Computed values

crystal	space group	method	bulk modulus B [GPa]
C8H12N6NiO6	P21/c	r²SCAN+rVV10	23
orthorhombic Ba₂AuGe₃	Fmmm, no. 69	r2SCAN	53
trigonal TiW₂	P3̄m1, no. 164	r2SCAN	239
Ru2Pt	I4/mmm	r2SCAN	306
Hf3Mn	Immm	r2SCAN	131
orthorhombic SrRh₂Ge	Cmcm, no. 63	r2SCAN	112
rhombohedral Hf₃Zr₉O₄	R32, no. 155	r2SCAN	145
tetragonal Nb₃Be₂	P4/mbm, no. 127	r2SCAN	170